DFT results

Within HSE12s, potassium thallium oxide (KTlO) (C2/m) (+0.8% uniaxial strain along [100]) is found to have a calculated smallest direct gap of 2.572 eV.
Within B1WC, Sr2As2O2Se3 (C2/m) is found to have a calculated smallest direct gap of 1.731 eV.
HfZrS2Se2 (P2/m) was studied in r2SCAN+D3(BJ), where its calculated smallest direct gap equals 0.964 eV.
Mg2AsN3 (Cmc2_1) was studied in DFT-r2SCAN, where its calculated smallest direct gap equals 3.433 eV.
Ni2In-type SrF2 (P63/mmc) (at 6 GPa) was studied in DFT-HSE06, where its calculated smallest direct gap equals 8.635 eV and its median of the energy distribution of optical transitions equals 17.13 eV.
C4H5BrN2O (P-1) (-1% biaxial strain in the (001) plane) was studied in r2SCANh, where its calculated smallest direct gap equals 5.010 eV.
magnesium mercury zinc telluride (MgHg2ZnTe4) (I-4) (on the lattice of CdHg2ZnTe4) was studied in DFT-PBEsol, where its calculated smallest direct gap equals 0.419 eV.
Within HSE06+D3, C10H14MgN4O8 (P-1) (-0.75% biaxial strain in the (001) plane) is found to have a calculated smallest direct gap of 4.818 eV.